Simulation summary

Q: What does PBEsol give for the band of the O-H stretch of weakly hydrogen-bonded OH bonded to Si (the higher in wavenumber of 2 such; 2 modes per cell) at the reacting site before the step O-H* + SiMe2(NMe2)2 → O-SiMe(NMe2)2* + CH4 on α-cristobalite SiO2(101) with 4.9 single silanols per nm² (1.6 nm² cell) (remark: not checked against measurements)?
A: The infrared intensity (per cell, field normal to the surface) is 2.9 km/mol.